Calculations on the reaction SiF4* → SiF3* + F* on Mo(110) with RPBE//rev-vdW-DF2 (remark: not checked against measurements) yield a reaction energy for separately adsorbed reactants and products of -0.49 eV.
Calculations on the reaction Ru(tmm)(CO)3 → Ru(tmm)(CO)2* + CO* (Ru(tmm)(CO)3 = tricarbonyl(trimethylenemethane)ruthenium) at a full inhibitor layer of benzenethiol (bound by PhSH → C6H5* + S* + ½ H2; 1.9 per nm²) on bare Ru(0001) surface (slab cell with a surface area of 1.57 nm²) with r²SCAN+rVV10 (remark: the inhibitors move aside, over an unknown barrier) yield a q_Bader of the reacting C atom at the transition state of 0.56 e.
With DFT-PBEsol, we obtain for cubic YSn3 (remark: not checked against measurements) a Fermi surface area (both spin channels included) of 33.7 Å⁻², a v_F (Fermi-surface average) of 10.4 ×10⁵ m/s and a DOS at E_F of 0.558 states/(eV atom).
With CCSD(T)//ωB97X-D3(BJ), we obtain for the gas-phase dissociation ZrF(NH2) → ZrF + NH2 (remark: not checked against measurements; a ground state's spin is unsure) a bond dissociation energy D_0 of 4.14 eV.
With PBE0-D3(BJ), we obtain for the gas-phase reaction AlMe2 → AlMe + Me a reactant Al-C distance to the leaving group of 1.969 angstrom, a Σ(Wiberg-Mayer bond orders) to the leaving ligand of 0.87, a relaxed force constant of the bond that breaks of 207 N/m, a Q_Bader(L), L = leaving ligand, reactant geometry of -0.75 e and an electronic bond dissociation energy without fragment relaxation of 246 kJ/mol.
With rev-vdW-DF2, we obtain for the NO adlayer on the Si-terminated ZrSi2(021) surface (c < a < b) (lateral cell area: 0.92 nm²) (remark: not checked against measurements; the surface itself rearranges; at best metastable in rev-vdW-DF2; lies above a mixture of thinner and denser layers in rev-vdW-DF2) an average E_ads at 4.4 adsorbates/nm², negative for exothermic adsorption of -2.52 eV and an average E_ads at 6.6 adsorbates/nm², negative for exothermic adsorption of -2.42 eV.
Calculations on Sn-substituted wurtzite Zn0.67Mg0.33O (cation-site fraction 2.08%) with compensating cation vacancies (cation-site fraction 2.08%) (0 GPa, Zn30Mg16SnO48 quasirandom supercell, single configuration, one polar domain) with r²SCAN+rVV10 (remark: this method missed its lab check; uncertain, as one strain is very soft; linear only in small strains; functionals disagree widely) yield a d33 of 61.7 pm/V.
Calculations on O⁻ formation from gaseous WO(OH)2 by electron-induced ion-pair dissociation, leaving W(OH)2⁺ with PBE0-D3(BJ)//ωB97X-D3(BJ) (remark: not checked against measurements) yield a minimum energy thermochemically required for the reaction at 0 K of 12.95 eV.
Calculations on the reaction Al(CH3COO)3* + 3 H* (on O) → Al vacancy holding 3 H + Al(CH3COO)3(g) at a top Al atom (originally bonded to 3 O) on bare α-Al2O3(0001) (1.37 nm² cell) with RPBE//r²SCAN+rVV10 (remark: not checked against measurements; a state may be metastable) yield a desorption energy of the etching product of 3.81 eV.
Calculations on the F_As defect in AlAs (neutral, off-site F, vacancy–interstitial-like, defect concentration 1×10²⁰ cm⁻³) with r²SCAN + T-matrix and Boltzmann transport (remark: this method missed its lab check) yield a mean inverse phonon lifetime at 0.5 THz from defect-induced force-constant changes alone of 0.049 ns⁻¹, a mean inverse phonon lifetime at 1 THz from defect-induced force-constant changes alone of 1.1 ns⁻¹, a mean inverse phonon lifetime at 1.5 THz from defect-induced force-constant changes alone of 12 ns⁻¹, a mean inverse phonon lifetime at 2 THz from defect-induced force-constant changes alone of 120 ns⁻¹, a mean inverse phonon lifetime at 3 THz from defect-induced force-constant changes alone of 80 ns⁻¹ and a mean inverse phonon lifetime at 4 THz from defect-induced force-constant changes alone of 93 ns⁻¹.
With ωB97M-V/SMD//B3LYP-D4, we obtain for the breaking of the silicon–silicon bond in SiH(GeH3)(SiH3)-SiH3 (a molecular model of SiGe) by the F⁻ ion in water (explicit solvation by 3 further H2O, 1 mol dm⁻³ etchant, by an associative mechanism) (remark: this method missed its lab check) a maximum Gibbs energy rise from the reactants or any minimum to a later transition state at 25 °C of 110.8 kJ/mol, a log₁₀(k_TST/s⁻¹) per bond (25 °C, [etchant] = 1 M) of -6.6 and an Eyring log(k_2/M⁻¹ s⁻¹) per bond at 25 °C and infinite dilution of -6.6.
Calculations on gaseous BFCl (name: chlorofluoroboron) with ωB97M-V//ωB97X-D3(BJ) yield a B 2s contribution to the hole orbital after ionisation without geometry relaxation of 37 %, a B 2p contribution to the hole orbital after ionisation without geometry relaxation of 29 %, a Cl 3p contribution to the hole orbital after ionisation without geometry relaxation of 17 %, a F 2p contribution to the hole orbital after ionisation without geometry relaxation of 8 %, a contribution from outside the free atoms' occupied shells to the orbital emptied by vertical ionisation of 9 % and a √⟨r²⟩ of the orbital emptied upon vertical ionization of 1.5 angstrom.
Calculations on a vacancy of Zr in monoclinic ZrO2 in P21/c (net spin 0 μB at charge -2 and 1 μB at charge -3, in a metastable form at charge -3) with DFT-HSE06 (remark: one charge is never the lowest (negative U); one vibration describes it poorly; such values missed their lab check) yield an effective phonon energy ħΩ in charge state -2, along the -2/-3 configuration coordinate of 75 meV and an effective phonon energy ħΩ in charge state -3, along the -2/-3 configuration coordinate of 36 meV.
Calculations on the decomposition of surface-bound SiCl2 to surface-bound SiCl and Cl on Rh(111) with 7.9 coadsorbed CO per nm² (lateral cell area: 1.01 nm²) with rev-vdW-DF2 (remark: this method missed its lab check on clean surfaces' barriers) yield a barrier height from the adsorbed reactant to the transition state of 0.43 eV, a reverse reaction barrier with respect to separately adsorbed products of 0.43 eV and a TS energy shift, covered minus clean surface, gas-referenced of 0.86 eV.
With HSE06 + transition-state theory with r²SCAN prefactors, we obtain for V_O in a-In-Ga-Zn-O (In:Ga:Zn = 3:1:1) (168-atom supercell, sample 5) (remark: a learned potential made the glass; not checked against measurements; corrected for the glass's own relaxation) a log D (base 10, D in cm²/s) for the +2 charge state at 100 °C of -13.9, a log D (base 10, D in cm²/s) for the +2 charge state at 200 °C of -11.5, a log D (base 10, D in cm²/s) for the +2 charge state at 300 °C of -9.9 and a log D (base 10, D in cm²/s) for the +2 charge state at 400 °C of -8.9.
Calculations on SiBr adsorbate on NbSi2(10-12), Si-terminated with RPBE//rev-vdW-DF2 (remark: the same calculation in rev-vdW-DF2 missed its lab check) yield a formation energy relative to SiH4(g), HBr(g) and H2(g) of -1.21 eV.